DFT results

Task: estimate the ωB97X-D3(BJ) result for gaseous Pt(OOH)F5 (remark: a species has a lower, rearranged form).
Answer: electric dipole moment 8.05 D

Task: estimate the rev-vdW-DF2 result for gaseous Co(C10H16BN4)2 (C10H16BN4 has SMILES Cc1cc(C)n([BH2-]n2nc(C)cc2C)n1) (from the crystal with space group P21/c, 4 formula units per primitive cell).
Answer: electric dipole moment 3.10 D and average cobalt–nitrogen bond length 1.960 Å

Task: estimate the ωB97M-V without VV10//ωB97X-D3(BJ) result for gaseous Ni(allyl)(hfac) (name: (allyl)(hexafluoroacetylacetonato)nickel).
Answer: electric dipole moment 2.87 D

Task: estimate the rev-vdW-DF2 result for gaseous Er(C14H26NO2)3 (C14H26NO2 has SMILES COCCN=C(C=C([O-])C(C)(C)C)C(C)(C)C) (from the crystal with space group P21/c, 4 formula units per primitive cell).
Answer: electric dipole moment 3.02 D, average erbium–oxygen bond length 2.291 Å and average erbium–nitrogen bond length 2.426 Å